First-principles data

According to r2SCAN+rVV10, a lone Ta adatom on stepped Ru(0001) at the B step (triangular microfacet) (remark: this method missed its lab check on metal adatoms; the slab's magnetism may be an artefact) has an E$_{ads}$ at the step foot (vs. free atom, negative = bound) of -8.610 eV. According to rev-vdW-DF2, the loss of one H atom from adsorbed (CH$_{3}$)$_{3}$CNH$_{2}$ to the Mo(110) surface, leaving CH$_{3}$C(CH$_{2}$)(CH$_{3}$)NH$_{2}$* and H*, at an iodine precoverage of 5.3 atoms per nm² (1.12 nm² cell) (remark: this method missed its lab check on clean surfaces' barriers; any barrier to entering the layer is left out) has a TS energy vs. gas-phase reactant of 0.21 eV. According to HSE06-D3//r2SCAN+rVV10, EtSH adsorbed on amorphous Ta2O5 with 4.7 OH per nm² (coverage 0.79 per nm², intact) (remark: not checked against measurements; one small patch, and a learned potential made the glass; the surface is metastable, as it has a lower form) has an E$_{ad}$ (negative values indicate attraction to the surface) of -1.03 eV. At the HISS level, a complex of a substitutional zinc dopant and interstitial sodium in elemental silicon (Si) (net spin 1 μB at charge 0 and 0 μB at charge -1) shows a generalised configuration coordinate offset ΔQ between the 0 and -1 charge states of 2.38 amu^½ Å and a maximum atomic displacement between charge states 0 and -1 of 0.25 Å. According to LDA on r2SCAN+rVV10 geometries, an orthorhombic (Pca2_1) Hf$_{0.5}$Zr$_{0.5}$O$_{2}$(001) ferroelectric capacitor with Mo(110) electrodes at zero bias (8 cation planes thick, ordered alloy, bcc Mo strained to fit the film, abrupt single-domain model, polarization counted from cubic fluorite, with Sc in place of all the outermost cations and 1/2 O removed for each outermost cation at its top interface, polarized away from the top interface) (remark: not checked against measurements) has an out-of-plane E-field in the film (negative if depolarizing) of -5.5 MV/cm. At the DFT-PBEsol level, the band of the O-H stretch of OH bonded to Si (the lower in wavenumber of 2 such; one mode per cell) at the reacting site after the step O-SiMe3* + Si2Cl6 → O-Si(SiCl3)Cl2* + SiMe3Cl (earlier: SiMe3(NMe2) binds at O-H and loses NMe2 as HNMe2; SiCl3 = trichlorosilyl) on α-cristobalite SiO2(101) with 4.9 single silanols per nm² (1.6 nm² cell) (remark: not checked against measurements; the product may have lower forms) shows an infrared band strength per cell for out-of-plane polarisation of 6.7 km/mol. According to RPBE ΔSCF on r2SCAN+rVV10 geometries, a surface Ta atom (bonded to 10 Ta, and to 2 C and W of the adsorbate; level with the adsorbate-free surface's top heavy atom) beside reacted W(CO)6 (split into C5O5W (on Ta) and CO (on Ta)) on bare Ta(110) slab (coverage 0.81 per nm²) (remark: its lab check passed, but had no case like this; other products may be lower) has a Ta 4f7/2 core-level binding energy (CLBE, Fermi-level reference, aligned to one measured peak) of 22.02 eV and a Ta 4f7/2 binding energy shift relative to the substrate peak of 0.45 eV. At the r2SCAN+rVV10 level, a surface O atom (bonded to 3 Hf, and to Al of the adsorbate; 3.1 Å below the adsorbate-free surface's top heavy atom) beside intact adsorbed AlMe2Cl on non-crystalline HfO$_{2}$ carrying 6.7 fluorine atoms per nm² of surface (coverage 0.84 per nm²) (remark: one small patch, and a learned potential made the glass; the surface is metastable, as it has a lower form) shows a length of the shortest oxygen–hafnium bond of 2.19 Å, a longest O–Hf bond length of 2.29 Å and a surface–adsorbate O–Al bond length of 1.88 Å. According to r2SCAN molecular dynamics, the recoil ejection of TiO from the surface of initially bare TiN(100), then modified (N replaced by 2 O: 5.6 per nm²) (kick along the outward normal to the group TiO as a whole with ligands that it shared with its neighbours, which has 1 Ti-N, 3 Ti-O and 1 O-Ti bonds to the surface and whose Ti is outermost, 0.71 nm² cell at 0 K, one trajectory after a recoil of 13.4 eV) has a change in potential energy ΔU at t = 92.98 fs of 9.04 eV and a change in potential energy ΔU at t = 124.52 fs of 9.95 eV. At the r2SCAN+rVV10 level, an isolated slab with 8 metal-atom layers built from bulk ferroelectric Pca21 Hf$_{0.5}$Zr$_{0.5}$O$_{2}$ in the (011) orientation (polar axis c, Hf and Zr in alternate planes, with 1 H2O taken up on each face and 1 × (H⁺ taken off on the positive face and H⁺ added on the negative face) per 37 Å² cell) (remark: not checked against measurements; the bare film is only metastable; sensitive to the arrangement of H) shows an ionisation energy minus that of the adsorbate-free film (taken from the bulk valence band edge, mean of both sides) of 1.01 eV. According to r2SCAN on HSE06 geometries, a gold substitutional on aluminum in aluminium nitride (AlN) (charge +2, spin 1, about C3v symmetry) has a total net spin on aluminum atoms of 0.05 electrons, a total net spin on gold atoms of 0.44 electrons and a total net spin on nitrogen atoms of 1.51 electrons. At the DFT-r2SCAN level, a germanium substitutional on zinc in zinc monoselenide (ZnSe) (charge 0, atom: Zn with 4 Se at 2.44 to 2.45 Å, 4.1 Å from the defect) shows a QTAIM atomic charge of Zn in the ground state of 0.81 e and a Δq$_{Bader}$(Zn) relative to the pristine bulk of 0.00 e. According to DFT-r2SCAN, cobalt disilicide (CoSi$_{2}$) (Fm$\bar{3}$m) (fluorite-type structure, in shear on (111) along [1-10], other stresses relaxed) (remark: past the first instability in r2SCAN) has a relative volume change at 35% shear strain of -0.2 %, a relative volume change at 36.8% shear strain of -0.3 %, a relative volume change at 38.5% shear strain of -0.4 % and a relative volume change at 42% shear strain of -4.8 %. According to DFT-r2SCAN, an O atom (bonded to 5 Zn; 2.77 Å from the defect) at an O vacancy holding one H (charge +1; as H on metal; the missing O was bonded to 4 Zn; nearest metals Zn at 1.8 Å, Zn at 1.8 Å, Zn at 2.0 Å, Zn at 2.4 Å and Zn at 3.1 Å) in amorphous In-Zn-O with In:Zn = 1:2 (remark: not checked against measurements; a learned potential made the glass; without the cell's charged background, about 0.2 eV higher per unit of positive charge; with the core hole its sign may differ) has an initial-state O 1s core-level binding energy shift relative to the O average in the defect-free film of 0.07 eV and an initial-state ΔBE(O 1s) vs. the same atom without the defect of 0.14 eV. According to CCSD(T)//ωB97X-D3(BJ), the gas-phase dissociation GaMe2(NC4H8) → GaMe2 + NC4H8 (ligand: pyrrolidino) (remark: not checked against measurements) has a bond dissociation energy (BDE) at 0 K of 3.54 eV. According to LAK on r2SCAN geometries, a Ga atom (bonded to 4 O; 3.67 Å from the defect) at interstitial H (charge +1; as a hydroxyl; nearest metals Zn at 2.2 Å, Ga at 2.3 Å, Zn at 2.4 Å, Zn at 2.6 Å and Ga at 2.6 Å) in amorphous Ga-Zn-O with Ga:Zn = 1:1 (remark: such values missed their lab check; a learned potential made the glass; the sign means little, as η is near 1) has a NQCC C_Q for Ga-71 of -12.6 MHz.